| compound | space group | system | method | remark | result |
|---|---|---|---|---|---|
| infinite-layer CaCuO$_{2}$ | - | Ag atom occupying a Cu lattice site, 12.5% Ag | DFT (PBE) | - | density of states within about 0.4 eV of the Fermi energy 0.180 states/eV per atom |
| BaAg$_{2}$SnSe$_{4}$ | I222, No. 23 | (010) face, 11.1 Å film | AM05 | doubtful: it includes the strain energy of another functional's geometry | surface energy per unit area 0.23 J/m^2 |
| NaO$_{2}$ | - | (010) slab, about 8 Å thick | optB86b-vdW | - | density of states within about 0.2 eV of the Fermi energy 1.136 states/eV per atom |
| half-Heusler ScPtSb | - | Au atom occupying a Pt lattice site, 1 in 8 | MACE-MPA-0 (machine-learned potential) | - | energy of substitution 1.51 eV |
| MgZn3O4 | R-3m | (11-20) surface, 4.6 Å film | DFT (r2SCAN) | doubtful: it includes the strain energy of another functional's geometry | surface energy per unit area 2.07 J/m^2 |
| GeSi$_{3}$ | R3m, No. 160 | (11$\bar{2}$0) face, 9.7 Å film, hydrogen-capped | PW91 | doubtful: it includes the strain energy of another functional's geometry | E$_{surf}$ with the bulk solid and H$_{2}$ molecules as reference states 0.165 J/m^2 |
| TaNb | Pm-3m | - | DFT (PBE) | - | bulk modulus B$_{0}$ 179 GPa |
| GeHfN2O | Cm | - | DFT (PBEsol) | - | theoretical density 6.340 g/cm³; mean nearest-neighbour distance 1.846 Å; lattice parameter a 5.606 Å; b-axis lattice constant 10.23 Å; unit cell dimension c 5.462 Å; lattice parameter β (conventional cell) 99.14 degrees |
| MnFe2Co2 | Immm | - | MEAM (force field) | - | mean atomic volume 11.6 Å^3/atom |
| TaCrN$_{2}$ | P3m1, No. 156 | - | DFT (r2SCAN) | - | density of states within about 0.4 eV of the Fermi energy 0.416 states/eV per atom; electron spin polarization in an energy window around E$_{F}$ 3.50 %; largest atomic spin magnetic moment 2.212 Bohr magnetons |
| CoCu4 | C2/m | (100) surface, 3.6 Å film | SevenNet-0 (machine-learned potential) | - | surface energy per unit area 1.56 J/m^2 |
| CuAl3 | C2/m | (010) surface, 8.4 Å film | PET-OMat-S (machine-learned potential) | - | surface energy per unit area 0.99 J/m^2 |
| Tl$_{4}$HF$_{3}$ | - | freestanding sheet | MS2 | doubtful | valence band maximum below the vacuum level 4.54 eV |
| SnGePI | - | freestanding sheet | HSEsol | - | valence band maximum below the vacuum level 5.46 eV |
| Cd$_{2}$SSe | P$\bar{4}$m2, No. 115 | - | DFT (LDA) | - | bulk modulus B$_{0}$ 65 GPa |
| HfSSe | P21/m | sheet, 3 layers | PBE+rVV10L | - | valence band maximum below the vacuum level 5.84 eV |
| W3GeSi5 | Fmm2 | (100) surface, 4.6 Å film | r2SCAN+SOC | - | electron work function 4.58 eV |
| CsCl | - | (110) film, about 14 Å thick, with Br for the outermost Cl | DFT (PBEsol) | - | mean nearest-neighbour distance 3.523 Å; z$_{max}$ − z$_{min}$ of the atomic positions 11.77 Å; separation between a replacement atom and the closest atom in the rest of the thin film 3.525 Å |
| Li$_{4}$GeS$_{3}$O | Cmc2$_{1}$, No. 36 | - | DFT (PBE) | - | orientationally averaged electronic relative permittivity ε$_{r}$,∞ 4.222; polarization-averaged long-wavelength refractive index 2.055 |
| Co$_{3}$Ru | P6$_{3}$/mmc, No. 194 | Ir atom occupying a Ru lattice site, 1 in 6 | DFT (r2SCAN) | - | density of states within about 0.4 eV of the Fermi energy 1.063 states/eV per atom; electron spin polarization in an energy window around E$_{F}$ -15.51 %; cell spin magnetic moment 33.99 Bohr magnetons; largest atomic spin magnetic moment 1.765 Bohr magnetons |
| marcasite-type FeP2 | Pnnm | (010) surface, 14.0 Å film | PET-OMat-S (machine-learned potential) | - | surface energy per unit area 1.68 J/m^2 |
| Sc$_{2}$AlGaO$_{6}$ | R3, No. 146 | - | DFT (PBEsol) | - | bulk modulus B$_{0}$ 189 GPa |
| YSc$_{2}$In$_{2}$N$_{5}$ | C2/m, No. 12 | neutral Sc-on-In antisite, 30-atom cell, from the pure elements | MACE-MPA-0 (machine-learned potential) | - | ΔE$_{f}$ -4.46 eV |
| TiNbGeSi$_{3}$ | C2, No. 5 | (100) face, 8.4 Å film | DFT (r2SCAN) | - | density of states within about 0.2 eV of the Fermi energy 0.522 states/eV per atom |